Computed values

PBE run on MoO6W, nanosheet finished: calculated band-gap energy = 1.1 eV
PBEsol run on AuCuSn8 (C222), +4.5% shear strain between [100] and [001] finished: calculated band-gap energy = 0.0 eV
LDA run on GeSeSnTe (Pmm2) finished: calculated band-gap energy = 0.0 eV
PBE+D2 run on AlInO3 (P63/mmc), at 6 GPa finished: calculated band-gap energy = 2.4 eV
PBE run on Mg3O4Zn (P-43m), -1.5% biaxial strain in the (001) plane, other dimensions held finished: calculated band-gap energy = 2.8 eV
HSE06 run on O4TaW (P-421m) finished: calculated band-gap energy = 0.0 eV
HSE06 run on BiO6Pb2Sc (Fm-3m), on the lattice of ScPb2SbO6 finished: calculated band-gap energy = 3.7 eV
PBEsol run on MnPd2Ru (Pmmm) (remark: not the ground state) finished: calculated band-gap energy = 0.0 eV